Computed values

Calculations on tetragonal Ta3Nb2 (I4/mmm) with Eliashberg theory (on r2SCAN's linear response, with PBEsol's spin-orbit correction) yield a clean-limit coherence length (r2SCAN, with any SOC correction) of 28 nm, a product λ⟨ω²⟩ of EPC constant and mean square phonon frequency in r2SCAN, with any SOC correction of 264 meV² and a logarithmic average phonon frequency ω_log in r2SCAN, including any spin-orbit correction of 12.9 meV.

Calculations on hexagonal ThAuSi (P-6m2) with Eliashberg theory (on r2SCAN's linear response, with PBEsol's spin-orbit correction) yield a clean-limit coherence length (r2SCAN, with any SOC correction) of 68 nm, a product λ⟨ω²⟩ of EPC constant and mean square phonon frequency in r2SCAN, with any SOC correction of 128 meV² and an Allen–Dynes logarithmic average frequency of 7.5 meV.